Task: estimate the r2SCAN with a full core hole result for an O atom (neighbours In at 2.08 Å (which has 5 O), In at 2.08 Å (6 O), Zn at 2.15 Å (5 O), In at 2.50 Å (5 O); 3.76 Å from the defect) at an O vacancy (charge 0; the missing O was bonded to 3 In and 1 Ga; nearest metals In at 1.7 Å, In at 2.3 Å, Ga at 2.5 Å, Ga at 2.8 Å and In at 2.8 Å) in In-Ga-Zn oxide (amorphous, 2:3:1 metal atomic ratio) (spectral broadening 1 eV, measured ZnO peak used as the energy calibration standard) (remark: such values missed their lab check; a learned potential made the glass).
Answer: O K-edge absorption threshold (taken at a cross-section of 0.25 Mb) 530.73 eV, centre of gravity of the oxygen K-edge X-ray absorption spectrum over 528–548 eV 538.14 eV, location of the 1st of 2 maxima in the O K-edge absorption cross-section 534.0 eV and O K-edge absorption peak energy (2nd of 2 peaks) 539.0 eV

Task: estimate the r2SCAN with half a core hole result for an O atom (neighbours Zn at 1.93 Å (which has 4 O), Zn at 1.97 Å (4 O), Zn at 1.98 Å (4 O), Zn at 2.04 Å (4 O)) in amorphous In-Zn oxide (In:Zn = 1:5) (defect-free, quenched sample 3, 1 eV broadening, energy scale calibrated to ZnO's measured peak) (remark: such values missed their lab check; a learned potential made the glass).
Answer: O K-edge absorption threshold (taken at a cross-section of 0.25 Mb) 532.01 eV, centre of gravity of the oxygen K-edge X-ray absorption spectrum over 528–548 eV 538.80 eV and oxygen K-shell absorption peak energy Ep (only peak) 537.8 eV

Q: What does r2SCAN with a full core hole give for an O atom (neighbours Zn at 2.01 Å (which has 3 O), In at 2.05 Å (6 O), Zn at 2.09 Å (4 O), In at 2.18 Å (6 O); 2.76 Å from the defect) at an O vacancy (charge 0; the missing O was bonded to 1 In and 2 Zn; nearest metals Zn at 1.6 Å, Zn at 1.6 Å, In at 1.8 Å, In at 3.1 Å and In at 3.6 Å) in amorphous In-Zn-O with In:Zn = 5:1 (spectral broadening 1 eV, measured ZnO peak used as the energy calibration standard) (remark: such values missed their lab check; a learned potential made the glass)?
A: The O K-edge absorption threshold (taken at a cross-section of 0.25 Mb) is 531.69 eV, the centre of gravity of the oxygen K-edge X-ray absorption spectrum over 528–548 eV is 538.47 eV, the location of the 1st of 2 maxima in the O K-edge absorption cross-section is 533.3 eV and the O K-edge absorption peak energy (2nd of 2 peaks) is 538.2 eV.

Task: estimate the r2SCAN with half a core hole result for the mean spectrum of 8 random O atoms in amorphous In-Zn oxide (In:Zn = 1:2) (defect-free, quenched sample 3, 1 eV broadening, energy scale calibrated to ZnO's measured peak) (remark: such values missed their lab check; a learned potential made the glass).
Answer: O K-edge absorption threshold (taken at a cross-section of 0.25 Mb) 531.60 eV, centre of gravity of the oxygen K-edge X-ray absorption spectrum over 528–548 eV 538.74 eV, location of the 1st of 2 maxima in the O K-edge absorption cross-section 534.3 eV and O K-edge absorption peak energy (2nd of 2 peaks) 538.1 eV

Q: What does r2SCAN with half a core hole give for an O atom (neighbours Ga at 1.95 Å (which has 4 O), In at 2.15 Å (5 O), In at 2.16 Å (5 O), In at 2.62 Å (6 O)) in amorphous InGaZnO4 of low density (4.75 g/cm³) (defect-free, quenched sample 5, 1 eV broadening, energy scale calibrated to ZnO's measured peak) (remark: such values missed their lab check; a learned potential made the glass)?
A: The O K-edge absorption threshold (taken at a cross-section of 0.25 Mb) is 531.92 eV, the centre of gravity of the oxygen K-edge X-ray absorption spectrum over 528–548 eV is 538.52 eV, the location of the 1st of 2 maxima in the O K-edge absorption cross-section is 534.5 eV and the O K-edge absorption peak energy (2nd of 2 peaks) is 540.5 eV.

Q: What does LAK with a full core hole on r2SCAN geometries give for an O atom (neighbours In at 2.03 Å (which has 5 O), In at 2.05 Å (5 O), In at 2.24 Å (6 O)) in In-Ga-Zn oxide (amorphous, 5:1:6 metal atomic ratio) (quenched structure 6, no defects, broadening of 1 eV, energy axis shifted so the ZnO peak matches experiment) (remark: such values missed their lab check; a learned potential made the glass)?
A: The O K-edge absorption threshold (taken at a cross-section of 0.25 Mb) is 531.07 eV, the centre of gravity of the oxygen K-edge X-ray absorption spectrum over 528–548 eV is 537.93 eV, the location of the 1st of 3 maxima in the O K-edge absorption cross-section is 532.6 eV, the O K-edge absorption peak energy (2nd of 3 peaks) is 537.3 eV and the energy position of peak 3 of 3 in the O K-edge absorption spectrum is 543.3 eV.

Task: estimate the r2SCAN with a full core hole result for an O atom (neighbours Ga at 1.84 Å (which has 4 O), Zn at 1.96 Å (4 O), In at 2.04 Å (4 O); 2.72 Å from the defect) at an O vacancy (charge +2; the missing O was bonded to 2 In and 1 Zn; nearest metals In at 2.3 Å, In at 2.6 Å, Zn at 2.8 Å, Ga at 2.9 Å and Ga at 3.4 Å) in In-Ga-Zn oxide (amorphous, 3:2:1 metal atomic ratio) (spectral broadening 1 eV, measured ZnO peak used as the energy calibration standard) (remark: such values missed their lab check; a learned potential made the glass).
Answer: O K-edge absorption threshold (taken at a cross-section of 0.25 Mb) 531.49 eV, centre of gravity of the oxygen K-edge X-ray absorption spectrum over 528–548 eV 538.70 eV, location of the 1st of 3 maxima in the O K-edge absorption cross-section 535.1 eV, O K-edge absorption peak energy (2nd of 3 peaks) 537.9 eV and energy position of peak 3 of 3 in the O K-edge absorption spectrum 547.0 eV

Q: What does r2SCAN with a full core hole give for an O atom (neighbours Ga at 1.84 Å (which has 4 O), Ga at 1.95 Å (3 O), Zn at 2.03 Å (4 O), Zn at 2.38 Å (5 O); 3.26 Å from the defect) at an O vacancy (charge 0; the missing O was bonded to 2 Ga and 1 Zn; nearest metals Ga at 1.5 Å, Ga at 1.5 Å, Zn at 2.3 Å, Ga at 2.9 Å and Ga at 3.3 Å) in amorphous Ga-Zn oxide (Ga:Zn = 2:1) (1 eV broadening, energy scale calibrated to ZnO's measured peak) (remark: such values missed their lab check; a learned potential made the glass)?
A: The O K-edge absorption threshold (taken at a cross-section of 0.25 Mb) is 532.44 eV, the centre of gravity of the oxygen K-edge X-ray absorption spectrum over 528–548 eV is 538.62 eV, the location of the 1st of 2 maxima in the O K-edge absorption cross-section is 534.1 eV and the O K-edge absorption peak energy (2nd of 2 peaks) is 538.3 eV.

Task: estimate the r2SCAN with half a core hole result for an O atom (of a hydroxyl; neighbours In at 2.16 Å (which has 6 O), In at 2.22 Å (5 O), Zn at 2.28 Å (5 O); H at 0.964 Å; 0.96 Å from the defect) at interstitial H (charge +1; as a hydroxyl; nearest metals In at 2.7 Å, In at 2.8 Å, Zn at 2.8 Å, Zn at 2.8 Å and Ga at 3.1 Å) in In-Ga-Zn oxide (amorphous, 2:1:3 metal atomic ratio) (spectral broadening 1 eV, measured ZnO peak used as the energy calibration standard) (remark: such values missed their lab check; a learned potential made the glass; includes a lasting rearrangement of the glass).
Answer: O K-edge absorption threshold (taken at a cross-section of 0.25 Mb) 533.38 eV, centre of gravity of the oxygen K-edge X-ray absorption spectrum over 528–548 eV 540.01 eV, location of the 1st of 2 maxima in the O K-edge absorption cross-section 536.0 eV and O K-edge absorption peak energy (2nd of 2 peaks) 539.9 eV

Task: estimate the LAK with a full core hole on r2SCAN geometries result for an O atom (neighbours Ga at 1.89 Å (which has 4 O), Ga at 1.94 Å (4 O), Ga at 2.00 Å (6 O), Zn at 2.26 Å (5 O)) in In-Ga-Zn oxide (amorphous, 1:4:1 metal atomic ratio) (quenched structure 8, no defects, broadening of 1 eV, energy axis shifted so the ZnO peak matches experiment) (remark: such values missed their lab check; a learned potential made the glass).
Answer: O K-edge absorption threshold (taken at a cross-section of 0.25 Mb) 532.85 eV, centre of gravity of the oxygen K-edge X-ray absorption spectrum over 528–548 eV 538.85 eV, location of the 1st of 2 maxima in the O K-edge absorption cross-section 534.4 eV and O K-edge absorption peak energy (2nd of 2 peaks) 539.8 eV

Q: What does LAK with a full core hole on r2SCAN geometries give for an O atom (neighbours Ga at 1.84 Å (which has 4 O), Ga at 1.85 Å (4 O), Zn at 2.10 Å (4 O)) in amorphous Ga-Zn-O with Ga:Zn = 5:1 (quenched structure 2, no defects, broadening of 1 eV, energy axis shifted so the ZnO peak matches experiment) (remark: such values missed their lab check; a learned potential made the glass)?
A: The O K-edge absorption threshold (taken at a cross-section of 0.25 Mb) is 532.59 eV, the centre of gravity of the oxygen K-edge X-ray absorption spectrum over 528–548 eV is 538.59 eV, the location of the 1st of 3 maxima in the O K-edge absorption cross-section is 534.3 eV, the O K-edge absorption peak energy (2nd of 3 peaks) is 536.8 eV and the energy position of peak 3 of 3 in the O K-edge absorption spectrum is 543.5 eV.

Q: What does r2SCAN with a full core hole give for an O atom (neighbours Zn at 2.00 Å (which has 4 O), In at 2.07 Å (6 O), In at 2.15 Å (6 O), Zn at 2.16 Å (5 O)) in amorphous In-Zn-O with In:Zn = 2:1 (quenched structure 8, no defects, broadening of 1 eV, energy axis shifted so the ZnO peak matches experiment) (remark: such values missed their lab check; a learned potential made the glass)?
A: The O K-edge absorption threshold (taken at a cross-section of 0.25 Mb) is 531.53 eV, the centre of gravity of the oxygen K-edge X-ray absorption spectrum over 528–548 eV is 538.46 eV, the location of the 1st of 3 maxima in the O K-edge absorption cross-section is 533.8 eV, the O K-edge absorption peak energy (2nd of 3 peaks) is 538.6 eV and the energy position of peak 3 of 3 in the O K-edge absorption spectrum is 545.5 eV.

Q: What does r2SCAN with a full core hole give for an O atom (neighbours Ga at 1.82 Å (which has 4 O), Zn at 1.99 Å (4 O), In at 2.10 Å (5 O); 2.57 Å from the defect) at an O vacancy (charge +2; the missing O was bonded to 2 In and 1 Ga; nearest metals In at 1.4 Å, In at 2.5 Å, Zn at 2.9 Å, Ga at 3.0 Å and Zn at 3.3 Å) in In-Ga-Zn oxide (amorphous, 5:1:3 metal atomic ratio) (spectral broadening 1 eV, measured ZnO peak used as the energy calibration standard) (remark: such values missed their lab check; a learned potential made the glass; includes a lasting rearrangement of the glass)?
A: The O K-edge absorption threshold (taken at a cross-section of 0.25 Mb) is 531.65 eV, the centre of gravity of the oxygen K-edge X-ray absorption spectrum over 528–548 eV is 538.55 eV, the location of the 1st of 4 maxima in the O K-edge absorption cross-section is 534.3 eV, the O K-edge absorption peak energy (2nd of 4 peaks) is 537.5 eV, the energy position of peak 3 of 4 in the O K-edge absorption spectrum is 541.2 eV and the energy position of peak 4 of 4 in the O K-edge X-ray absorption near-edge structure is 546.9 eV.

Task: estimate the r2SCAN with a full core hole result for an O atom (neighbours Ga at 1.87 Å (which has 5 O), In at 2.17 Å (6 O), In at 2.28 Å (6 O), In at 2.41 Å (6 O)) in amorphous In-Ga oxide (In:Ga = 2:1) (defect-free, quenched sample 8, 1 eV broadening, energy scale calibrated to ZnO's measured peak) (remark: such values missed their lab check; a learned potential made the glass).
Answer: O K-edge absorption threshold (taken at a cross-section of 0.25 Mb) 532.26 eV, centre of gravity of the oxygen K-edge X-ray absorption spectrum over 528–548 eV 538.29 eV, location of the 1st of 2 maxima in the O K-edge absorption cross-section 534.3 eV and O K-edge absorption peak energy (2nd of 2 peaks) 539.7 eV

Task: estimate the r2SCAN with half a core hole result for an O atom (neighbours Ga at 1.83 Å (which has 4 O), Ga at 1.84 Å (4 O), Zn at 1.99 Å (4 O)) in In-Ga-Zn oxide (amorphous, 1:3:6 metal atomic ratio) (quenched structure 7, no defects, broadening of 1 eV, energy axis shifted so the ZnO peak matches experiment) (remark: such values missed their lab check; a learned potential made the glass).
Answer: O K-edge absorption threshold (taken at a cross-section of 0.25 Mb) 532.98 eV, centre of gravity of the oxygen K-edge X-ray absorption spectrum over 528–548 eV 539.32 eV, location of the 1st of 3 maxima in the O K-edge absorption cross-section 535.1 eV, O K-edge absorption peak energy (2nd of 3 peaks) 536.3 eV and energy position of peak 3 of 3 in the O K-edge absorption spectrum 538.4 eV

Task: estimate the LAK with a full core hole on r2SCAN geometries result for an O atom (neighbours Zn at 1.99 Å (which has 4 O), In at 2.11 Å (6 O), Zn at 2.16 Å (5 O), In at 2.20 Å (6 O)) in amorphous In-Zn oxide (In:Zn = 1:3) (defect-free, quenched sample 5, rearranged to a lower form, 1 eV broadening, energy scale calibrated to ZnO's measured peak) (remark: such values missed their lab check; a learned potential made the glass).
Answer: O K-edge absorption threshold (taken at a cross-section of 0.25 Mb) 531.70 eV, centre of gravity of the oxygen K-edge X-ray absorption spectrum over 528–548 eV 538.04 eV, location of the 1st of 4 maxima in the O K-edge absorption cross-section 533.4 eV, O K-edge absorption peak energy (2nd of 4 peaks) 535.2 eV, energy position of peak 3 of 4 in the O K-edge absorption spectrum 537.9 eV and energy position of peak 4 of 4 in the O K-edge X-ray absorption near-edge structure 541.9 eV

Task: estimate the r2SCAN with half a core hole result for an O atom (neighbours Ga at 1.80 Å (which has 4 O), Ga at 1.92 Å (4 O), In at 2.22 Å (6 O); 3.12 Å from the defect) at an O vacancy (charge 0; the missing O was bonded to 3 Ga; nearest metals Ga at 1.5 Å, Ga at 1.6 Å, Ga at 2.6 Å, In at 3.1 Å and Ga at 3.4 Å) in amorphous In-Ga oxide (In:Ga = 1:2) (1 eV broadening, energy scale calibrated to ZnO's measured peak) (remark: such values missed their lab check; a learned potential made the glass).
Answer: O K-edge absorption threshold (taken at a cross-section of 0.25 Mb) 532.43 eV, centre of gravity of the oxygen K-edge X-ray absorption spectrum over 528–548 eV 539.01 eV, location of the 1st of 3 maxima in the O K-edge absorption cross-section 534.4 eV, O K-edge absorption peak energy (2nd of 3 peaks) 539.2 eV and energy position of peak 3 of 3 in the O K-edge absorption spectrum 546.7 eV

Task: estimate the r2SCAN with half a core hole result for an O atom (neighbours Zn at 1.95 Å (which has 4 O), Zn at 1.98 Å (4 O), Zn at 1.98 Å (4 O), Zn at 1.99 Å (4 O)) in amorphous In-Ga-Zn oxide (In:Ga:Zn = 1:1:4) (defect-free, quenched sample 2, rearranged to a lower form, 1 eV broadening, energy scale calibrated to ZnO's measured peak) (remark: such values missed their lab check; a learned potential made the glass).
Answer: O K-edge absorption threshold (taken at a cross-section of 0.25 Mb) 532.03 eV, centre of gravity of the oxygen K-edge X-ray absorption spectrum over 528–548 eV 538.91 eV, location of the 1st of 3 maxima in the O K-edge absorption cross-section 535.3 eV, O K-edge absorption peak energy (2nd of 3 peaks) 537.0 eV and energy position of peak 3 of 3 in the O K-edge absorption spectrum 544.8 eV

Task: estimate the r2SCAN with half a core hole result for an O atom (neighbours Zn at 1.91 Å (which has 4 O), Zn at 2.02 Å (4 O), Zn at 2.03 Å (4 O), In at 2.19 Å (5 O)) in In-Ga-Zn oxide (amorphous, 1:1:2 metal atomic ratio) (quenched structure 8, no defects, broadening of 1 eV, energy axis shifted so the ZnO peak matches experiment) (remark: such values missed their lab check; a learned potential made the glass).
Answer: O K-edge absorption threshold (taken at a cross-section of 0.25 Mb) 532.05 eV, centre of gravity of the oxygen K-edge X-ray absorption spectrum over 528–548 eV 538.59 eV, location of the 1st of 4 maxima in the O K-edge absorption cross-section 533.7 eV, O K-edge absorption peak energy (2nd of 4 peaks) 538.1 eV, energy position of peak 3 of 4 in the O K-edge absorption spectrum 543.4 eV and energy position of peak 4 of 4 in the O K-edge X-ray absorption near-edge structure 546.1 eV

Task: estimate the r2SCAN with a full core hole result for the O atom (of those within 4 Å) whose 1s level changes most at an O vacancy (charge 0) in amorphous In-Ga oxide (In:Ga = 1:5) (remark: such values missed their lab check; a learned potential made the glass; some sites include a lasting rearrangement of the glass).
Answer: mean O K-edge absorption threshold energy over the 11 sites coordinated to 1 In and 2 Ga (defined at 0.25 Mb, 1 eV broadening, energy axis calibrated on the measured ZnO peak) 532.06 eV, normalized first moment of the O K-edge absorption spectrum over 528–548 eV (1 eV broadening, calibrated to the measured ZnO peak, 32-site average) 538.76 eV, min E_centroid across 32 sites for O K-edge XAS (528–548 eV, 1 eV broadening, calibrated on the measured ZnO peak) 538.15 eV, max E_centroid across 32 sites for O K-edge XAS (528–548 eV, 1 eV broadening, calibrated on the measured ZnO peak) 539.25 eV, 1σ scatter in the centre of gravity of the oxygen K-edge absorption among 32 sites 0.25 eV and spectral center of mass of the oxygen K-edge XAS within 528–548 eV, after 1 eV broadening and alignment to the measured ZnO peak, mean over the 4 oxygen sites 2-fold coordinated by gallium 538.74 eV